Simulation summary

Compound  Space group  Theory  Electronic DOS in a window of about ±0.2 eV centered on the Fermi energy [states/eV per atom]  DOS spin polarization near E_F [%]  max. atomic spin moment m_s [μ_B]
Fe2GdB2  I4/mmm  HSEsol  0.317  -31.20  7.075